{"formula": "hydroxylated (101) face of α-cristobalite SiO₂ with 4.9 OH nm⁻² present as single silanols", "case": "band of the bend of OH bonded to Si (mixed with the bend of OH bonded to Ga; the lower in wavenumber of 2 such; 2 modes per cell) at the reacting site before the step Ga-O-H* + HfCl4 → Ga-O-HfCl3* + HCl (earlier: GaMe3 binds at O-H and loses Me as CH4, then H2O replaces the grafted group's Me with OH, releasing CH4 (twice)), 1.6 nm² cell", "xc": "rev-vdW-DF2", "remark": "such values missed their lab check in r2SCAN+rVV10", "harmonic wavenumber (intensity-weighted mean) [cm-1]": 853}